DFT results

GGA-PBE run on Ni2InBi in No. 99 finished: mean atomic volume = 18.7 Å³/atom
GGA-PBE run on omega-phase Ti, at 12 GPa finished: length of lattice vector a = 4.429 angstrom, cell parameter along the c axis = 2.749 angstrom, ρ_calc = 5.105 g cm⁻³, average nearest-neighbour interatomic distance = 2.621 angstrom, shortest center-to-vertex distance in the Ti coordination polyhedron = 2.557 angstrom, distance from Ti to its farthest first-shell neighbor = 2.903 angstrom; vs experimental value: Ti (P63/mmc) at ambient pressure: density = 4.5 g/cm³ (wire); Ti (ω, P6/mmm) at ambient pressure: a = 4.63, c = 2.81 Å
GGA-PBE run on Nb2SiC in No. 123, ε_biax = +2% in the (001) plane finished: mean density of states in a window of roughly ±0.2 eV centred on EF = 0.552 states/eV per atom, mean Fermi velocity ⟨vF⟩ = 5.456 10⁵ m/s, strain-induced change in total energy = 15.96 meV per atom, average in-plane stress (σxx + σyy)/2 (tensile > 0) = 8.726 GPa
GGA-PBE run on ordered NiPtGe0.5Si1.5 in No. 6, lattice fixed to that of Ir2Pt2GeSi3 finished: average nearest-neighbour interatomic distance = 2.394 angstrom, average of the 10 shortest interatomic distances from the Ni site = 2.632 angstrom
GGA-PBEsol run on TaVN2 in P3m1, at 3 GPa finished: length of lattice vector a = 3.043 angstrom, cell parameter along the c axis = 5.720 angstrom, ρ_calc = 9.409 g cm⁻³, average nearest-neighbour interatomic distance = 1.887 angstrom, shortest center-to-vertex distance in the Ta coordination polyhedron = 1.988 angstrom, distance from Ta to its farthest first-shell neighbor = 2.099 angstrom
PBE+D3 run on Sb2SSeI2, isolated sheet, ε_biax = +3% in plane finished: VBM depth below vacuum = 6.08 eV
SevenNet-l3i5 (machine-learned potential) run on GaBi3Al4O12 in No. 146 finished: lowest ω_opt(Γ) (< 0 if imaginary) = 74.73 cm^-1
GGA-PBEsol run on delafossite InAgO2 in No. 166 (remark: doubtful) finished: static dielectric constant ε0 = 9.0
PET-OMat-S (machine-learned potential) run on InAl2As3 in Cmc21 finished: shear modulus (VRH average) = 33.37 GPa, Young's modulus (Voigt–Reuss–Hill average) = 84.49 GPa, νH = 0.266, calculated Vickers hardness (empirical relation) = 5.039 GPa, polycrystalline longitudinal elastic wave velocity vl = 4.932 km/s, shear sound speed (polycrystalline) = 2.785 km/s
GGA-PBE run on ordered Ti3In0.5Al0.5C in No. 123 (remark: doubtful: it includes the strain energy of another functional's geometry) finished: ΔHf = -0.60 eV per atom
revPBE run on LaScO3 in No. 156 finished: me* = 1.07 m₀
GGA-PBEsol run on W3SeO12 in No. 99, at 4 GPa (remark: doubtful) finished: mean density of states in a window of roughly ±0.4 eV centred on EF = 0.092 states/eV per atom
HSE run on GaAl2PAs2 in No. 8 finished: calculated band gap Eg = 2.10 eV
r²SCAN run on MnFeNi2P2 in Pmn21 finished: mean density of states in a window of roughly ±0.4 eV centred on EF = 0.651 states/eV per atom, spin polarization around the Fermi energy = -21.68 %, maximum local spin moment = 2.936 μ_B
GGA-PBE run on VTiO4 in No. 65 finished: ρ_calc = 4.361 g cm⁻³, average nearest-neighbour interatomic distance = 1.933 angstrom, length of lattice vector a = 6.507 angstrom, unit cell dimension b = 6.566 angstrom, cell parameter along the c axis = 2.902 angstrom, average of the 6 shortest interatomic distances from the V site = 1.937 angstrom
GGA-PBEsol run on Ti7C2N5 in C2/m, C2/m order with 48% unlike pairs finished: ΔHf = -1.65 eV per atom